Computed values

Compound & Case & Method & Remark & Result \\
\hline
monoclinic hafnium(IV) oxide & calcium–fluorine defect pair (Ca$_\text{Hf}$–F$_\text{i}$), defect charge of -3 & DFT (r2SCAN) & - & average Bader charge of 2 O atoms 3.1 Å from the defect center -1.35 e; q$_{Bader}$(Hf) for one atom 3.2 Å from the defect center 2.66 e; average Bader charge of 2 O atoms 3.3 Å from the defect center -1.33 e; average Bader charge of 2 O atoms 3.6 Å from the defect center -1.35 e; q$_{Bader}$(O) for one atom 4.0 Å from the defect center -1.27 e \\
hydroxylated hexagonal La$_2$O$_3$(0001) surface at a coverage of 10.0 OH nm⁻² & surface O atom (bonded to H and 2 La; accepting an H bond from O; 0.2 Å above the adsorbate-free surface's top heavy atom) beside the adsorbed product of the step O-Ta(NMe2)4* + H2O → O-Ta(NMe2)3(OH)* + HNMe2 (earlier: Ta(NMe2)5 binds at O-H and loses NMe2 as HNMe2), coverage 0.83 × 10¹⁴ cm⁻² & r²SCAN on r²SCAN+rVV10 geometries & one of several forms of this termination; the surface is metastable, as it has a lower form; the product may have lower forms; a little less sure, as it converged slowly & net Bader charge of the core-ionized oxygen atom, core-hole charge included -0.83 e \\